## monoclinic CsK2NaAu2As2 (space group Pm)
HSE06 results
calculated bandgap energy: 1.13 eV

## monoclinic Pb2HgS3(001) (space group C2/m), 12.0 Å thick film
HSE06 results
calculated bandgap energy: 1.58 eV